Computed values

Within HSE, Cs2AgAuTe2 [Amm2] is found to have a calculated energy gap of 0.2 eV.